Formula  Space group  System  Theory  Result
L10 AlTi  -  antimony replacing titanium, 1 of 16 replaced  DFT-PBEsol  density of states within about 0.4 eV of the Fermi level 0.813 states/eV per atom
Sr2CaTaO6  P21/c  La substituting for Ca, 1 in 4  hybrid DFT (HSE06)  density of states within about 0.4 eV of the Fermi level 0.547 states/eV per atom
Ga6IrBa  P4/mmm  -  vdW-DF-C09  density of states within about 0.4 eV of the Fermi level 0.394 states/eV per atom
PtLa4SeTe2  Imma  -  DFT-PBEsol  density of states within about 0.4 eV of the Fermi level 0.731 states/eV per atom
Al3Pt4Ca2Si  P-4m2  neutral calcium vacancy, 30-atom supercell  DFT-PBEsol  density of states within about 0.4 eV of the Fermi level 0.453 states/eV per atom
Zr6HfSc  Amm2  neutral native scandium interstitial, 32-atom supercell  SCAN+rVV10  density of states within about 0.4 eV of the Fermi level 0.997 states/eV per atom
Ga2PtMg6  P31m  -  optPBE-vdW  density of states within about 0.4 eV of the Fermi level 0.352 states/eV per atom
ordered Sn1.75Si0.25GeC  Cm  -  DFT (LDA)  density of states within about 0.4 eV of the Fermi level 0.099 states/eV per atom
AlCr2VB4  Pmmm  tungsten replacing chromium, 1 of 8 replaced  DFT (r2SCAN)  density of states within about 0.4 eV of the Fermi level 0.355 states/eV per atom
ordered FeCo2In0.25Ga0.75  Pm-3m  -  DFT (LDA)  density of states within about 0.4 eV of the Fermi level 0.795 states/eV per atom; spin polarisation near the Fermi level -40.18 %; largest spin moment on one atom 2.709 μB
IrTa  Pmma  germanium replacing iridium (site 1 of 2), 1 of 12 replaced  DFT-PBEsol  density of states within about 0.4 eV of the Fermi level 0.720 states/eV per atom
Ba4SbS2  P21/m  -  hybrid DFT (HSE06)  density of states within about 0.4 eV of the Fermi level 0.490 states/eV per atom